Simulation summary

| Formula | Space group | Case | Method | Result |
|---|---|---|---|---|
| Zn$_2$Mn | P6/mmm | - | r2SCAN | R(450 nm) 51 %; R(550 nm) 53 %; R(633 nm) 56 %; R(650 nm) 56 % |
| CoGe (cobalt monogermanide) | P6$_3$/mmc | - | r2SCAN | reflectance trough wavelength 440 nm; reflectance at the dip 36 % |
| Ir$_6$FeCr | P4/mmm | - | r2SCAN | first-neighbor distance r(Cr–Ir) 2.68 Å; NN Ir–Ir separation 2.68 Å; first-neighbor distance r(Fe–Ir) 2.69 Å |
| AlSnSbO6 | P-31c | - | r2SCAN | antimony 5s occupation number per atom 0.7; occupied Sb 5s band center relative to the valence band maximum -7.94 eV; antimony 5p occupation number per atom 1.1; occupied Sb 5p band center relative to the valence band maximum -4.53 eV; oxygen 2p occupation number per atom 5.1; occupied O 2p band center relative to the valence band maximum -2.54 eV |
| Ga$_6$Fe$_2$Hf$_3$ | Pmmn | - | r2SCAN | magnetic moment per atom 0.00 μB/atom |
| ZrUFrTe$_5$ | Pmma | - | r²SCAN+rVV10 | plasma energy ħω_p 2.35 eV; RMS Fermi velocity 5.11 ×10⁵ m/s; ρ·λ 62.9 ×10⁻¹⁶ Ω m²; smallest principal plasma frequency 0.28 eV; largest principal value of ω$_p$ 3.96 eV; product of resistivity and electron mean free path along the most favourable axis 25.5 ×10⁻¹⁶ Ω m² |
| Nb2Ir2GeSi | Pm | - | r2SCAN | [101]-direction electron mass 0.25 m_0; electron m* (∥ b) 0.29 m_0; [10$\bar{1}$]-direction electron mass 0.29 m_0 |
| Zn$_4$Ag$_3$MgBa$_2$ | P$\bar{4}$m2 | - | r2SCAN | ε$_2$^inter(0.5 eV) 94; ε$_2$^inter(0.75 eV) 54; ε$_2$^inter(1 eV) 40; ε$_2$^inter(1.25 eV) 29; ε$_2$^inter(1.5 eV) 18; ε$_2$^inter(2 eV) 8.9 |
| Zn$_2$Ir$_2$RuMgY$_3$ | Amm2 | 99Ru Mössbauer spectroscopy | r2SCAN | isomeric shift of ruthenium referred to Ru metal -0.21 mm/s; quadrupole coupling eQV_zz at the Ru site -0.32 mm/s; Ru-site V$_{zz}$ -4.17 ×10²¹ V/m²; η of the EFG at Ru 0.42 |
| Sc8P3S4 | C2/m | - | r2SCAN | second-order elastic constant C$_{46}$ 0.6 GPa |
| ZrRhPdSn | F-43m | - | r2SCAN | computed electronic band gap E$_g$ with SOC included 0.00 eV |
| CuLuBaS$_3$ | Cmcm | - | r²SCAN with spin–orbit coupling | spin splitting of the valence band 0.00 meV; linear-in-k valence-band spin-splitting parameter 0.00 eV Å; CB spin splitting 0.00 meV; spin-splitting coefficient α$_{CB}$ 0.00 eV Å |
| Ni$_3$Li$_3$IO$_8$ | R$\bar{3}$m | - | r²SCAN+U | formation energy per atom -1.34 eV atom⁻¹ |
| BaAu2O2 | I41/amd | - | r2SCAN | m$_e$* 0.36 m_0 |
| In$_2$NbTi | P4/mmm | - | r2SCAN | ε$_2$^inter(0.5 eV) 63; ε$_2$^inter(0.75 eV) 44; ε$_2$^inter(1 eV) 29; ε$_2$^inter(1.25 eV) 22; ε$_2$^inter(1.5 eV) 21; ε$_2$^inter(2 eV) 17 |
| Zn$_8$PdIr$_2$ | Immm | - | r2SCAN | rigidity modulus 33.1 GPa; Young modulus 92.0 GPa; Poisson ratio 0.39; density 10.7 g/cm^3; bulk modulus (K) 137 GPa; universal elastic anisotropy index 2.9 |
| TaI$_2$Cl$_2$ | Immm | - | r²SCAN+rVV10 | average Bader volume of Ta 13.8 Å^3; average Bader volume of I 39.1 Å^3; average Bader volume of Cl 29.3 Å^3 |
| FeMgPb$_2$O$_6$ | R3 | - | HSE06 | max abs(m) in Fe atomic spheres 3.98 μ_B; max abs(m) in Pb atomic spheres 0.13 μ_B; max abs(m) in O atomic spheres 0.12 μ_B |
| Fr2ScTe3 | Cmcm | - | r²SCAN+rVV10 | plasma energy ħω_p 2.69 eV; RMS Fermi velocity 11.4 ×10⁵ m/s; ρ·λ 77.0 ×10⁻¹⁶ Ω m²; smallest principal plasma frequency 0.01 eV; largest principal value of ω$_p$ 4.66 eV; product of resistivity and electron mean free path along the most favourable axis 25.7 ×10⁻¹⁶ Ω m² |
| AlCu$_6$Mn | P$\bar{6}$m2 | - | r2SCAN | mean Bader effective charge Q$_B$ of Mn 0.71 e; mean Bader effective charge Q$_B$ of Cu -0.38 e; mean Bader effective charge Q$_B$ of Al 1.60 e |
| WTi$_2$Ge$_2$ | P4/mbm | - | r2SCAN | computed electronic band gap E$_g$ with SOC included 0.00 eV |
| ScCoAg$_2$F$_7$ | Imma | - | r²SCAN+U | density 4.88 g/cm^3 |
| MnLu$_2$O$_2$Se$_2$ | P$\bar{4}$m2 | - | r2SCAN | m$_e$* 1.70 m_0 |
| Ca2B5O9Br | Pnn2 | - | r2SCAN | formation energy per atom -2.81 eV atom⁻¹ |